r2SCAN meta-GGA predicts that the Ga_Mg-V_O complex in rock-salt magnesium monoxide (net charge -1 e) (remark: such values missed their lab check, which had only other elements; the frozen core may make Mg's shifts 10 to 20% too large) has an initial-state Mg 2p core-level shift (CLS) in binding energy vs. pristine bulk, mean over 4 atoms 2.3 Å from the defect centre of -0.25 eV, an initial-state shift in Mg 2p core-electron binding energy (ΔCEBE) from its perfect-crystal value, for a single atom 3.1 Å from the defect center of -0.52 eV, an initial-state Mg 2p core-level shift (CLS) in binding energy vs. pristine bulk, mean over 4 atoms 3.2 Å from the defect centre of -0.27 eV, an initial-state Mg 2p core-level shift (CLS) in binding energy vs. pristine bulk, mean over 2 atoms 4.4 Å from the defect centre of -0.59 eV and an initial-state shift in Mg 2p core-electron binding energy (ΔCEBE) from its perfect-crystal value, for a single atom 5.4 Å from the defect center of -0.65 eV.